Simulation summary

| Compound | Symmetry | Case | Functional | Remark | Result |
|---|---|---|---|---|---|
| wurtzite zinc oxide | - | Cu_{i} migration, singly positive | HSE06 | this method missed its lab check | diffusion barrier in the (0 0 1) plane 0.34 eV |
| MgF2 | I41/amd | F migration by the interstitial mechanism, charge: -1, path: the easiest | r2SCAN on a learned potential's paths | - | migration energy ΔEm 0.10 eV |